First-principles data

As4 Cd1 Sn2 Zn1 in I-4, (110) surface, ZnSnAs<sub>2</sub>-terminated, with As beneath, from the bulk band edges; HSE06 hybrid DFT; ionization energy 5.2 eV
hexagonal NdPO<sub>4</sub>, (10-10) surface, terminated by 2 O, with NdP beneath, from the bulk band edges; r2SCAN meta-GGA (remark: 4f levels left out); ionization energy 7.8 eV
Bi1 Gd1 O4 in C2/c, (021) surface, terminated by a half layer of O, with O, a half layer of O and O beneath, from the bulk band edges; HSE06 hybrid DFT; ionization energy 7.4 eV
F1 In1 Se1 in C2/m, (100) surface, Se-terminated, with F beneath, from the bulk band edges; r2SCAN+rVV10; ionization energy 6.2 eV
palmierite-type Ba<sub>3</sub>Nb<sub>2</sub>O<sub>8</sub>, (0001) surface, Ba-terminated, with 3 O beneath, from the bulk band edges; r2SCAN meta-GGA; ionization energy 4.7 eV
Ba3 P2 in Ia-3, (110) surface, P-terminated, with 2 Ba beneath, from the bulk band edges; r2SCAN+rVV10; ionization energy 3.1 eV
Ag1 Cu1 S1 in Pnma, (010) surface, Ag1 Cu1 S1-terminated, with Ag1 Cu1 S1 beneath, from the bulk band edges; HSE06 hybrid DFT; ionization energy 5.6 eV
O8 Sn1 Ti3 in Immm, (001) surface, terminated by 2 O, with Ti<sub>3</sub>SnO<sub>4</sub> beneath, from the bulk band edges; r2SCAN meta-GGA; ionization energy 7.3 eV